Calculated properties

H₂O adsorbed on CH₂CHCHCH₂-precovered Ru(0001) with 2.0 CH₂CHCHCH₂ per nm², surface cell area 1.02 nm² by r2SCAN+rVV10//rev-vdW-DF2 (remark: the same calculation in rev-vdW-DF2 missed its lab check on clean surfaces) => E_ads (negative if bound) -0.54 eV, adsorption energy penalty vs. the clean surface (positive = weaker binding) 0.20 eV
adsorbed SiHCl₃ on clean GaN(101̄0), adsorbed without dissociation, 1.01/nm² by HSE06-D3//r2SCAN+rVV10 (remark: not checked against measurements; at best metastable, as a reacted form is lower in r2SCAN+rVV10) => adsorption energy E_ads (negative = exothermic) -0.88 eV
H₂O adsorbed on CO-precovered Ir(111) with 7.8 CO per nm², surface cell area 1.03 nm² by RPBE//rev-vdW-DF2 (remark: the same calculation in rev-vdW-DF2 missed its lab check on clean surfaces) => E_ads (negative if bound) 0.37 eV
IrF6 adsorbed on Si-terminated IrSi(011) (axes b < a < c) precovered with 5.1 F per nm², 1.57 nm² cell by r2SCAN+rVV10//rev-vdW-DF2 (remark: the same calculation in rev-vdW-DF2 missed its lab check on clean surfaces; an adsorbed state may be short-lived) => E_ads (negative if bound) -1.59 eV
SiH3Cl adsorbed on Si-terminated C54-TiSi2(111) precovered with 3.9 (Cp) per nm², surface cell area 1.82 nm² by RPBE//rev-vdW-DF2 (remark: the same calculation in rev-vdW-DF2 missed its lab check on clean surfaces; the layer has a lower arrangement that the search missed) => E_ads (negative if bound) 0.21 eV
adsorption structure of RuO₄ on bare, non-hydroxylated m-HfO₂(001), adsorbed without dissociation, 0.95/nm² by RPA@PBEsol//r2SCAN+rVV10 (remark: not checked against measurements; the surface is metastable, as it has a lower form; a bond of the surface opens) => adsorption energy E_ads (negative = exothermic) -2.94 eV
HI(ad) on a Rh(111) slab preloaded with 1.9 C5H4Et groups per nm², surface cell area 1.57 nm² by RPBE//rev-vdW-DF2 (remark: the same calculation in rev-vdW-DF2 missed its lab check on clean surfaces) => E_ads (negative if bound) 0.18 eV
Mo(CH2CHCH2)4 adsorbed on Mo(110) precovered with 9.1 NH per nm², 1.75 nm² cell by optB88-vdW//rev-vdW-DF2 (remark: the same calculation in rev-vdW-DF2 missed its lab check on clean surfaces; the layer rearranges into a higher form than its reference, and a lower one may exist; the layer has a lower arrangement that the search missed) => E_ads (negative if bound) -1.20 eV, adsorption energy penalty vs. the clean surface (positive = weaker binding) 0.96 eV
C2H2 adsorbed on Al/Co-terminated CoAl(110) precovered with 4.4 CO per nm², 0.91 nm² cell by RPBE//rev-vdW-DF2 (remark: the same calculation in rev-vdW-DF2 missed its lab check on clean surfaces) => E_ads (negative if bound) -2.21 eV, adsorption energy penalty vs. the clean surface (positive = weaker binding) 0.10 eV
RhF₆ on the Si-terminated RhSi(011) surface (MnP type, axes b < a < c) with a precoverage of 10.1 F per nm², surface cell area 1.58 nm² by optB88-vdW//rev-vdW-DF2 (remark: the same calculation in rev-vdW-DF2 missed its lab check on clean surfaces; the surface itself rearranges; it may split as it lands; the layer has a lower arrangement that the search missed; may include a further rebuilding of the surface) => E_ads (negative if bound) -5.96 eV
SiH₃CH₃ adsorbed on the silicon-terminated (112) face of tetragonal MoSi₂ already covered with 6.5 bromine atoms per square nanometer, surface cell area 1.24 nm² by RPBE//rev-vdW-DF2 (remark: the same calculation in rev-vdW-DF2 missed its lab check on clean surfaces; the surface itself rearranges; the layer has a lower arrangement that the search missed) => E_ads (negative if bound) 0.31 eV, adsorption energy penalty vs. the clean surface (positive = weaker binding) 0.17 eV
OH adsorbed on low-cristobalite SiO₂(101) with a surface Si–H density of 4.9 nm⁻², adsorbed without dissociation, 0.61/nm² by HSE06-D3//r2SCAN+rVV10 (remark: not checked against measurements; at best metastable, as a reacted form is lower in r2SCAN+rVV10) => adsorption energy E_ads (negative = exothermic) -0.11 eV